Calculated properties

formula  functional  remark  result
gallium-germanium-tellurium-selenium glass (11 at.% Ga, 19 at.% Ge, 58 at.% Te and 12 at.% Se)  r2SCAN+rVV10  a learned potential made the glass; this method failed its lab check; its conductivities tend to be low  Allen-Feldman thermal conductivity (100 K) 0.123 W/(m K); Allen-Feldman thermal conductivity (150 K) 0.127 W/(m K); Allen-Feldman thermal conductivity (200 K) 0.129 W/(m K); Allen-Feldman thermal conductivity (250 K) 0.130 W/(m K); Allen-Feldman thermal conductivity (400 K) 0.131 W/(m K); Allen-Feldman thermal conductivity (500 K) 0.132 W/(m K)
HZO glass (Zr:Hf = 85:15)  r2SCAN+rVV10  a learned potential made the glass; this method failed its lab check; its conductivities tend to be low  Allen-Feldman thermal conductivity (600 K) 1.16 W/(m K)
amorphous Hf59Al36Zr5 oxide  r2SCAN+rVV10  a learned potential made the glass; this method failed its lab check; its conductivities tend to be low  Allen-Feldman thermal conductivity (100 K) 0.374 W/(m K); Allen-Feldman thermal conductivity (150 K) 0.545 W/(m K); Allen-Feldman thermal conductivity (200 K) 0.682 W/(m K); Allen-Feldman thermal conductivity (250 K) 0.786 W/(m K); Allen-Feldman thermal conductivity (400 K) 0.960 W/(m K); Allen-Feldman thermal conductivity (500 K) 1.02 W/(m K)
amorphous Zn76Ga24 oxide  r2SCAN+rVV10  a learned potential made the glass; this method failed its lab check; its conductivities tend to be low  Allen-Feldman thermal conductivity (100 K) 0.474 W/(m K); Allen-Feldman thermal conductivity (150 K) 0.599 W/(m K); Allen-Feldman thermal conductivity (200 K) 0.680 W/(m K); Allen-Feldman thermal conductivity (250 K) 0.735 W/(m K); Allen-Feldman thermal conductivity (400 K) 0.818 W/(m K); Allen-Feldman thermal conductivity (500 K) 0.842 W/(m K)
La-Ti-O glass (cation ratio La:Ti = 50:50)  r2SCAN+rVV10  a learned potential made the glass; this method failed its lab check; its conductivities tend to be low  Allen-Feldman thermal conductivity (600 K) 0.929 W/(m K)
Si-Zr-Ta-O glass (cation ratio Si:Zr:Ta = 39:31:30)  r2SCAN+rVV10  a learned potential made the glass; this method failed its lab check; its conductivities tend to be low  Allen-Feldman thermal conductivity (100 K) 0.367 W/(m K); Allen-Feldman thermal conductivity (150 K) 0.495 W/(m K); Allen-Feldman thermal conductivity (200 K) 0.583 W/(m K); Allen-Feldman thermal conductivity (250 K) 0.648 W/(m K); Allen-Feldman thermal conductivity (400 K) 0.763 W/(m K); Allen-Feldman thermal conductivity (500 K) 0.803 W/(m K)
La/Zr-doped TiO2 glass (10 cation % La and 5 cation % Zr)  r2SCAN+rVV10  a learned potential made the glass; this method failed its lab check; its conductivities tend to be low  Allen-Feldman thermal conductivity (100 K) 0.491 W/(m K); Allen-Feldman thermal conductivity (150 K) 0.728 W/(m K); Allen-Feldman thermal conductivity (200 K) 0.902 W/(m K); Allen-Feldman thermal conductivity (250 K) 1.03 W/(m K); Allen-Feldman thermal conductivity (400 K) 1.23 W/(m K); Allen-Feldman thermal conductivity (500 K) 1.29 W/(m K)
arsenic-selenium glass (26 at.% As and 74 at.% Se)  r2SCAN+rVV10  a learned potential made the glass; this method failed its lab check; its conductivities tend to be low  Allen-Feldman thermal conductivity (100 K) 0.131 W/(m K); Allen-Feldman thermal conductivity (150 K) 0.139 W/(m K); Allen-Feldman thermal conductivity (200 K) 0.142 W/(m K); Allen-Feldman thermal conductivity (250 K) 0.144 W/(m K); Allen-Feldman thermal conductivity (400 K) 0.146 W/(m K); Allen-Feldman thermal conductivity (500 K) 0.146 W/(m K)
Zn-In-W-O glass (cation ratio Zn:In:W = 60:24:16)  r2SCAN+rVV10  a learned potential made the glass; this method failed its lab check; its conductivities tend to be low  Allen-Feldman thermal conductivity (100 K) 0.415 W/(m K); Allen-Feldman thermal conductivity (150 K) 0.534 W/(m K); Allen-Feldman thermal conductivity (200 K) 0.614 W/(m K); Allen-Feldman thermal conductivity (250 K) 0.668 W/(m K); Allen-Feldman thermal conductivity (400 K) 0.752 W/(m K); Allen-Feldman thermal conductivity (500 K) 0.778 W/(m K)
Si19.8Al8.8Y8.1O60.2N3.2 glass  r2SCAN+rVV10  a learned potential made the glass; this method failed its lab check; its conductivities tend to be low  Allen-Feldman thermal conductivity (100 K) 0.406 W/(m K); Allen-Feldman thermal conductivity (150 K) 0.570 W/(m K); Allen-Feldman thermal conductivity (200 K) 0.685 W/(m K); Allen-Feldman thermal conductivity (250 K) 0.768 W/(m K); Allen-Feldman thermal conductivity (400 K) 0.912 W/(m K); Allen-Feldman thermal conductivity (500 K) 0.962 W/(m K)
Si-Mg-Al-O glass (cation ratio Si:Mg:Al = 56:32:12)  r2SCAN+rVV10  a learned potential made the glass; this method failed its lab check; its conductivities tend to be low  Allen-Feldman thermal conductivity (100 K) 0.484 W/(m K); Allen-Feldman thermal conductivity (150 K) 0.701 W/(m K); Allen-Feldman thermal conductivity (200 K) 0.851 W/(m K); Allen-Feldman thermal conductivity (250 K) 0.958 W/(m K); Allen-Feldman thermal conductivity (400 K) 1.14 W/(m K); Allen-Feldman thermal conductivity (500 K) 1.20 W/(m K)
amorphous Si74N26 at 2.586 g/cm³  r2SCAN+rVV10  a learned potential made the glass; this method failed its lab check; its conductivities tend to be low  Allen-Feldman thermal conductivity (600 K) 0.926 W/(m K)